{"formula": "cubic diamond (C)", "case": "Be_C-Vac_C, charge -3, spin 1/2, about Cs symmetry, nucleus: C with 4 C at 1.49 to 1.55 Å, 1.49 Å from the atom with the most spin, mean of 2 alike", "xc": "PBEsol on HSE06 geometries", "remark": "not a gapped ground state in this method", "isotropic ¹³C hyperfine coupling constant [MHz]": -6.72, "b(¹³C) (where A∥ = a + 2b) [MHz]": 0.82, "atomic spin population (Voronoi partitioning) [electrons]": 0.002}
{"formula": "4H-SiC", "case": "B_Si-Mg_Si, 4H polytype, charge 0, spin 3/2, on the quasi-cubic site of Si and the quasi-cubic site of Si, about C1 symmetry, nucleus: C with 1 B at 1.77 Å and 3 Si at 1.89 to 1.90 Å, 2.62 Å from the atom with the most spin", "xc": "r2SCAN on HSE06 geometries", "remark": "the ground state is unsure; in a test radical the isotropic part was over 25% off the all-electron value", "isotropic ¹³C hyperfine coupling constant [MHz]": 20.3, "b(¹³C) (where A∥ = a + 2b) [MHz]": 3.42}